| Compound | Case | Theory | Remark | ΔG_RC relative to isolated reactants (T = 25 °C) [kJ mol⁻¹] | Gibbs energy of activation Δ‡G from separated reactants (zirconium–oxygen bond cleavage, T = 25 °C) [kJ mol⁻¹] | Product-complex free energy at 25 °C, referenced to the free reactants [kJ mol⁻¹] |
|---|---|---|---|---|---|---|
| OH⁻-induced splitting of ZrF₃-OZr(OH)₃ (ZrO₂ model cluster) at its Zr–O bond under aqueous conditions | explicit solvation by 3 extra waters, 1 molar etchant, hydrolytic mechanism | LC-ωPBE-D3(BJ)/SMD//B3LYP-D4 | this method missed its lab check; includes the metal's uptake of water; the metal may hold too few waters; forms with a further bridge, which can be much lower, were left out | -127.8 | -68.1 | -113.3 |